Y₅As₃ (P3̄1m) was studied in vdW-DF3-opt1, where its N(E) within ~0.4 eV of E_F equals 0.735 states/eV per atom.